DFT results

- CaNi4Sb2 in R-3m: MS1 DOS near EF (about ±0.2 eV) 0.530 states/eV per atom
- CuSn3O4 in I4mm: rVV10 (remark: not the ground state) DOS near EF (about ±0.2 eV) 0.247 states/eV per atom, spin polarisation in the vicinity of the Fermi level 17.94 %, largest on-site spin moment 0.371 μB
- CoNi3Cu4 in P-4m2: DFT-LDA DOS near EF (about ±0.2 eV) 1.109 states/eV per atom, spin polarisation in the vicinity of the Fermi level -63.95 %, arithmetic mean of the Voigt and Reuss shear moduli 84.19 GPa, Young's modulus E in the Hill approximation 224.1 GPa, C11 282.7 GPa, C12 186.7 GPa
- CaCu6Ge2 in P4/mmm: HSE06 hybrid DFT DOS near EF (about ±0.2 eV) 0.230 states/eV per atom